First-principles data

| compound | symmetry | method | formation enthalpy [eV atom⁻¹] |
|---|---|---|---|
| Li₂MgIn | Fm3̄m | DFT-LDA | -0.3 |